Calculated properties

Zr3Ti4NiSi8 in Pm, neutral Zr vacancy (site 2 of 3), 32-atom cell by r²SCAN -> electronic density of states near the Fermi level (within about 0.4 eV) 0.474 states/eV per atom
IrAg₂Zn₅ in C2/m by GGA-PBEsol -> electronic density of states near the Fermi level (within about 0.4 eV) 0.290 states/eV per atom
PtAg₃ in Pm3̄m, Sc-for-Ag substitution, on 1 of 24 sublattice sites by r²SCAN -> electronic density of states near the Fermi level (within about 0.4 eV) 0.260 states/eV per atom
Sr₂ZnIn₂ in C2/m by HISS -> electronic density of states near the Fermi level (within about 0.4 eV) 0.535 states/eV per atom
Ag6Cu3Al5Sn in Fmm2 by rVV10 -> electronic density of states near the Fermi level (within about 0.4 eV) 0.381 states/eV per atom, E_mix (ref. Ag₂CuSn₂ and Ag₂CuAl₂, both I4/mmm) 41.44 meV/atom
La₂ZnGa₃Al₄ in P4̄m2, Sn-for-Ga substitution (5-fold site), on 1 of 12 sublattice sites by HISS -> electronic density of states near the Fermi level (within about 0.4 eV) 0.326 states/eV per atom
MoAl12 in Im-3, Co substituting for Al, 4.17% Co by r²SCAN -> electronic density of states near the Fermi level (within about 0.4 eV) 0.452 states/eV per atom
A15 Mo₃Ge, neutral Ge vacancy, supercell of 32 atoms by SCAN -> electronic density of states near the Fermi level (within about 0.4 eV) 0.463 states/eV per atom